The (Sn$_\text{Zn}$ + Vac$_\text{Zn}$) complex in zincite (ZnO) (charge +2, spin 1, about Cs symmetry, nucleus: Zn with 4 O at 1.94 to 2.00 Å, 2.0 Å from the atom with the most spin, mean of 2 alike) was studied in DD-PBE0 on HSE06 geometries (remark: the isotropic part lacks core polarization), where its ⁶⁷Zn Fermi contact parameter a equals -9.78 MHz and its axial component (A∥ − A$_{iso}$)/2 of the ⁶⁷Zn hyperfine tensor equals -0.97 MHz.

Within HSE, the (Si$_\text{Ga}$ + Vac$_\text{Ga}$) complex in InGaZnO$_{4}$ (P2/m) (Ga and Zn ordered in rows, charge -1, spin 1/2, about C1 symmetry, nucleus: Zn with 4 O at 1.97 to 2.00 Å, 2.0 Å from the atom with the most spin) (remark: this charge is never the stable one; the isotropic part lacks core polarization) is found to have a ⁶⁷Zn Fermi contact parameter a of -15.7 MHz and an axial component (A∥ − A$_{iso}$)/2 of the ⁶⁷Zn hyperfine tensor of -1.22 MHz.